Calculated properties

crystal & space group & system & functional & density of states within about 0.2 eV of the Fermi energy [states/eV per atom] & spin polarisation of the electronic states near the Fermi level [%] & maximum local spin moment [Bohr magnetons] \\
\hline
Mn4Fe3Pt & Fmmm & on the lattice of Mn4Fe3Ni & DFT-PBEsol & 1.350 & 37.42 & 2.190 \\